Formula	Case	Functional	Remark	Length of the Si–F bond formed in the reaction, in the product geometry [Å]
Si0.5Ge0.5(100)-(2×1) with one F per dimer atom	etch step (*Si)2SiF2 + F(g) → (*Si)SiF3 + *Si• (F• breaking the Si-Si back bond; once the site has reacted with 1 F2), at a site where one Si atom starts bonded to F at 1.59, F at 1.59, Si at 2.34, Si at 2.35 Å, 1.22 nm² cell	r2SCAN+rVV10	its electronic state is in doubt; one random arrangement of the alloy	1.58